Calculated properties

With rev-vdW-DF2, we obtain for the reaction Al(CH2CHCH2)(C2H5)2* → Al(CH2CHCH2)(C2H5)* + C2H5* on Al-terminated NiAl(100) (remark: this method puts whole depositions too far uphill) an energy of reaction with all species adsorbed separately of -0.71 eV. With rev-vdW-DF2, we obtain for the reaction Al(CH3)F2* → AlF2* + CH3* on Al-terminated Ni2Al3(10-11) (remark: this method puts whole depositions too far uphill) an energy of reaction with all species adsorbed separately of 0.39 eV. With RPBE//r2SCAN+rVV10, we obtain for the etch step (*Sb)2(*SbBr)GaBr → the surface without it + GaBr(g) (GaBr leaving; once the site has reacted with 1 Br2) on clean GaSb(110) slab (1.58 nm² cell) (remark: not checked against measurements; it's only for a move to another site) a reaction energy to the adsorbed products, before desorption of 0.44 eV. Calculations on the etch step (*Ge)Ge(OH)3 + H2O(g) → *GeH + Ge(OH)4(g) (H2O breaking the last Ge-Ge back bond; once the site has reacted with 2 H2O) on slab of Ge(111) whose top-layer atoms are each capped with one H (1.25 nm² cell) with HSE06-D3(BJ)//r2SCAN+rVV10 with a ωB97M-V cluster correction (remark: not checked against measurements; may include the relief of strain in an etched pit) yield an overall reaction energy (isolated reactants to isolated products) of -0.06 eV, an energy change on forming the adsorbed products from the separated reactants of -0.50 eV and a desorption energy of the gas-phase product of 0.43 eV. With r2SCAN+rVV10//rev-vdW-DF2, we obtain for the dissociation of adsorbed CH3CH2CH2 into adsorbed CH3CHCH2 and H on Ir(100) (remark: not checked against measurements) an energy of reaction with all species adsorbed separately of -0.77 eV. Calculations on the reaction Br* + H* → HBr(g) (recombinative desorption) at the two atoms of the upper terrace's last dimer (Si-Br and Si-H) on otherwise H-covered Si(001)-2×1 with rebonded SB steps (4.73 nm² cell) with HSE06-D3(BJ)//r2SCAN+rVV10 with a CCSD(T) cluster correction (remark: not checked against measurements; a structure isn't fully relaxed) yield a reaction energy to the separated products of 2.92 eV. With RPBE//rev-vdW-DF2, we obtain for the reaction RhO(cod)* → Rh(cod)* + O* on Rh(100) (cod: 1,5-cyclooctadiene) (remark: this method puts whole depositions too far uphill) an energy of reaction with all species adsorbed separately of -0.18 eV. With RPBE//r2SCAN+rVV10, we obtain for the etch step (*Ge)(*GeF)(*Si)SiF → (*Ge)(*Si)SiF2 + *Ge (F moving from its neighbour; once the site has reacted with 1 F2) on bare Si0.5Ge0.5(100), with buckled dimers (p(2×2)) (1.22 nm² cell) (remark: not checked against measurements; one random arrangement of the alloy) a reaction energy of 0.21 eV.